When monoclinic Sc$_2$Ti$_2$O$_7$ (space group #12) (+0.75% (010) biaxial strain) is calculated with rigid-ion Morse (force field), the ΔE vs. the undeformed cell is 0.873 meV/atom and the direction-averaged in-plane stress σ$_{ip}$ (positive for tension) is 1.404 GPa.